compound & symmetry & system & theory & remark & result \\
\hline
Hf3 N6 Nb1 Ti2 & Amm2 & +4.5% axial strain in the [100] direction & PBEsol & - & longest Ti bond length in the first coordination shell 2.303 Å; average lateral strain -0.651 % \\
Mo1 P1 Ti1 & Pmn2$_{1}$ & (001) plane strained biaxially by -1.2% & PBEsol & - & longest Ti bond length in the first coordination shell 2.727 Å; strain component in the direction normal to (001) 0.930 % \\
O4 Ti1 W1 & Cmmm & (001) plane strained biaxially by -0.75% & PBEsol & - & longest Ti bond length in the first coordination shell 1.981 Å; strain component in the direction normal to (001) 0.706 % \\
C3 Ta1 Ti2 & Immm & - & PBE & - & longest Ti bond length in the first coordination shell 2.200 Å \\
O4 Ti1 V1 & Cmmm & - & PBE & - & longest Ti bond length in the first coordination shell 2.021 Å \\
titanium orthosilicate (TiSiO$_{4}$) & C2 & (001) plane strained biaxially by +1.5% & PBE & - & longest Ti bond length in the first coordination shell 1.826 Å; strain component in the direction normal to (001) -1.580 % \\
TiPdSi2 & P21/m & -0.8% biaxial strain in the (100) plane & PBE & - & longest Ti bond length in the first coordination shell 2.759 Å; strain component in the direction normal to (100) 0.889 % \\
ordered Hf$_{0.125}$Ti$_{0.875}$Si & Fmmm & (100) plane strained biaxially by +3% & r2SCAN & - & longest Ti bond length in the first coordination shell 2.985 Å; strain component in the direction normal to (100) -2.705 % \\
Hf1 O6 Ti2 & C222 & - & PBE & - & longest Ti bond length in the first coordination shell 1.822 Å \\
Mo3 Nb1 Ti2 & Cmmm & - & PBEsol & - & longest Ti bond length in the first coordination shell 3.168 Å \\
Ti2V2Si3Ge & Pmm2 & +3% uniaxial strain along [001] & PBEsol & - & longest Ti bond length in the first coordination shell 2.953 Å; average lateral strain -1.237 % \\
Mo1 Si2 Ti1 & Pmc2$_{1}$ & (100) plane strained biaxially by +2.25% & PBE & - & longest Ti bond length in the first coordination shell 2.691 Å; strain component in the direction normal to (100) -3.097 % \\
Mo1 Si4 Ti1 & F222 & +1% axial strain in the [100] direction & PBEsol & - & longest Ti bond length in the first coordination shell 3.174 Å; average lateral strain -0.158 % \\
Pb2SnTiO6 & Amm2 & -1% biaxial strain in the (001) plane & PBEsol & - & longest Ti bond length in the first coordination shell 2.376 Å; strain component in the direction normal to (001) 1.876 % \\
O9 Pb3 Sn1 Ti2 & Pm & (001) plane strained biaxially by -2% & PBEsol & - & longest Ti bond length in the first coordination shell 2.218 Å; strain component in the direction normal to (001) 1.640 % \\
O5 Ti1 W1 & Pmm2 & +0.8% axial strain in the [010] direction & r2SCAN & - & longest Ti bond length in the first coordination shell 1.808 Å; average lateral strain -0.180 % \\
Bi1 O7 Ti8 & Cmmm & - & PBE & - & longest Ti bond length in the first coordination shell 2.091 Å \\
ordered Zr$_{0.25}$Ti$_{0.75}$O$_{2}$ & Cm & (010) plane strained biaxially by -1.5% & PBEsol & - & longest Ti bond length in the first coordination shell 2.093 Å; strain component in the direction normal to (010) 1.260 % \\
Hf4 N7 Ti3 & C2/m & +2% axial strain in the [010] direction & r2SCAN & - & longest Ti bond length in the first coordination shell 2.273 Å; average lateral strain -0.510 % \\
O9 Pb3 Ti2 Zr1 & Pmm2 & (100) plane strained biaxially by +1.5% & LDA & - & longest Ti bond length in the first coordination shell 1.982 Å; strain component in the direction normal to (100) -1.131 % \\
Hf1 Si4 Ti1 W2 & Pm & (001) plane strained biaxially by -0.5% & PBEsol & - & longest Ti bond length in the first coordination shell 2.702 Å; strain component in the direction normal to (001) 0.482 % \\
ordered Hf$_{0.5}$Ti$_{0.5}$O$_{2}$ & Pmmm & - & PBE & - & longest Ti bond length in the first coordination shell 2.066 Å \\
ordered Hf$_{0.25}$Ti$_{0.75}$ & Imm2 & -2.4% axial strain in the [100] direction & PBEsol & - & longest Ti bond length in the first coordination shell 3.011 Å; average lateral strain 0.752 % \\
C54-titanium disilicide & - & (010) plane strained biaxially by -2.4% & PBE & - & longest Ti bond length in the first coordination shell 2.793 Å; strain component in the direction normal to (010) 0.414 % \\
Al1 Ga4 Ta1 Ti4 & C2/m & +2% axial strain in the [001] direction & PBE & - & longest Ti bond length in the first coordination shell 2.902 Å; average lateral strain -0.581 % \\
TiF2Cl2 & Cmmm & -1% biaxial strain in the (010) plane & r2SCAN+D3(BJ) & - & longest Ti bond length in the first coordination shell 1.923 Å; strain component in the direction normal to (010) 0.215 % \\
Hf1 O8 Ti2 Zr1 & P-1 & (001) plane strained biaxially by -1% & PBE & - & longest Ti bond length in the first coordination shell 2.020 Å; strain component in the direction normal to (001) 0.755 % \\
TiVSi2 & Immm & - & PBEsol & - & longest Ti bond length in the first coordination shell 2.801 Å \\
Hf1 Si8 Ti2 Zr1 & Amm2 & (001) plane strained biaxially by -1% & r2SCAN & - & longest Ti bond length in the first coordination shell 2.781 Å; strain component in the direction normal to (001) 0.814 % \\
Ag1 Ti2 & I4/mmm & +3% axial strain in the [110] direction & LDA & doubtful & longest Ti bond length in the first coordination shell 2.889 Å \\
Hf1 O8 Ti1 W2 & Cmm2 & (001) plane strained biaxially by -0.75% & PBE & - & longest Ti bond length in the first coordination shell 2.132 Å; strain component in the direction normal to (001) 0.841 % \\
ordered Hf$_{0.25}$Ti$_{0.75}$O$_{2}$ & C222 & -1.2% axial strain in the [010] direction & LDA & - & longest Ti bond length in the first coordination shell 2.021 Å; average lateral strain 0.353 % \\